CaZnGa3 intermetallic (space group #119) by DFT-LDA => V/N 18.2 Å^3/atom
PtAgCu2 (space group P2/m) by DFT (PBEsol) => average of the 12 shortest interatomic distances from the Pt site 2.694 Å
Sr3Ga3Ge2TaO14 (space group P321), +3% biaxial strain in the (0001) plane by r2SCAN+D3(BJ) => computed minimum vertical band gap 4.210 eV
LaPtGaO6 (space group P312) by rev-vdW-DF2 (remark: doubtful: it includes the strain energy of another functional's geometry) => E_f -1.77 eV per atom
Pd8AgAu intermetallic (space group #10) by r2SCAN meta-GGA => Debye temperature from elastic constants 247.0 K
silver lead sulfide Ag2PbS3 (space group #36) by PET-OMat-S (machine-learned potential) => V/N 26.0 Å^3/atom
Nb3Ru5Ni4 (space group Pmmm) by r2SCAN meta-GGA => V/N 13.4 Å^3/atom
C6H23N3NiO7Se (space group #2) by B3LYP => largest local magnetic moment (spin contribution) 1.672 Bohr magnetons
CH3F (space group #14) by rVV10 => computed minimum vertical band gap 6.776 eV
ZrTiGe2O8 (space group #82), -1.2% (001) biaxial strain by DD-r2SCANH => computed minimum vertical band gap 5.119 eV
calcium aluminum gallium nitride Ca2AlGaN2 (space group #99) by SevenNet-0 (machine-learned potential) => Hill-averaged shear modulus G_H 32.82 GPa, VRH-averaged elastic modulus E 85.03 GPa, elastic stiffness coefficient c11 109.1 GPa, elastic stiffness coefficient c12 50.99 GPa, elastic stiffness coefficient c13 44.80 GPa, elastic stiffness coefficient c33 124.8 GPa
chromium hafnium carbide Cr2Hf2C3 (space group #160), +1% (10-10) biaxial strain by r2SCAN meta-GGA => unit cell dimension a 3.160 Å, unit cell dimension c 27.87 Å, ρ_calc 10.18 g/cm3, mean NN distance 2.090 Å, shortest C–X distance (X in the first shell) 1.897 Å, maximum first-shell C–neighbour separation r_max 2.319 Å
silver indium aluminum selenide Ag3InAl2Se6 (space group #82) by DFT (PBEsol) => electron band mass 0.09 m0
potassium yttrium sulfide KYS2 (space group #166), at the lattice parameters of KLaS2 by r2SCAN+SOC => electron band mass 0.68 m0
cesium chromium telluride CsCrTe2 (space group #160), -1% (0001) biaxial strain by MACE-MPA-0 (machine-learned potential) => ΔE vs. the undeformed cell 1.390 meV atom⁻¹, average in-plane stress (tensile positive) -0.674 GPa
Be8HfTa3 intermetallic (space group #69) by DFT-LDA => D(E) averaged from about 0.4 eV below to about 0.4 eV above E_F 0.367 states/eV per atom
yttrium molybdenum oxide Y6MoO12 (space group #148) by HSE06 hybrid DFT => computed minimum vertical band gap 3.915 eV, orientationally averaged effective hole mass (harmonic average) 2.145 m0
CrRh4NiAl2 (space group P4/mmm), on the lattice of CrRh4NiGa2 by DFT (PBEsol) (remark: doubtful) => magnetic moment 0.30 μB/atom
plutonium iridium boride PuIr3B2 (space group #191) by r2SCAN meta-GGA => elastic stiffness coefficient c13 161.9 GPa, elastic stiffness coefficient c33 503.2 GPa, elastic stiffness coefficient c44 149.8 GPa, largest local magnetic moment (spin contribution) 4.937 Bohr magnetons, ν_VRH 0.263, longitudinal sound velocity v_l (polycrystalline) 5.139 km/s
Tl2SbBi (space group #115) by PET-OMAD-S (machine-learned potential) (remark: without LO-TO splitting) => top zone-centre optical mode 137 cm-1
copper gallium aluminum selenide Cu2GaAlSe4 (space group #39) by PET-OMAD-S (machine-learned potential) => E_f -0.49 eV per atom
lead tin zinc selenide Pb5SnZnSe7 (space group #160), -1% strain applied along the [0001] axis by DFT (PBEsol) => V/N 26.5 Å^3/atom
Ga2Al2NP3 (space group #8) by PET-OMat-S (machine-learned potential) => Debye temperature from elastic constants 497.9 K
barium vanadium manganese phosphide BaVMnP2 (space group #5) by DFT (PBEsol) => E_f -0.85 eV per atom
Pb2SSe, freestanding sheet by HSE06@PBE => computed minimum vertical band gap 1.810 eV
ZrCoNi (space group Cmcm) by r2SCAN meta-GGA => bulk modulus B_0 182 GPa
ZrI2 (zirconium(II) iodide) (space group #148) by DFT-LDA (remark: doubtful: it includes the strain energy of another functional's geometry) => relative energy E_rel (reference: R3m structure) 145.5 meV atom⁻¹
vanadium titanium carbide VTi2C2 (space group #194) by DFT (PBEsol) => ρ_calc 4.960 g/cm3, mean NN distance 2.049 Å, unit cell dimension a 3.000 Å, unit cell dimension c 14.66 Å, average of the 6 shortest interatomic distances from the V site 2.104 Å
Sb4S3Se3, freestanding sheet, biaxial in-plane strain ε = +1% by r2SCAN meta-GGA => mean NN distance 2.543 Å, separation of the outermost nuclei along the surface normal 6.962 Å, shortest Se–X distance (X in the first shell) 2.640 Å, maximum first-shell Se–neighbour separation r_max 2.882 Å
C12H4I4Se2S4 (space group #2), P = 6 GPa by rVV10 => V/N 14.8 Å^3/atom
GaBiSe2Te (space group #156), -0.8% (0001) biaxial strain by HSE06+D3(BJ) => computed band-gap energy 0.00 eV
Pb5Si4C (space group Imm2), on the lattice of Sn5Si4C by r2SCAN meta-GGA => mean NN distance 2.475 Å, average of the 4 shortest interatomic distances from the Pb site 2.827 Å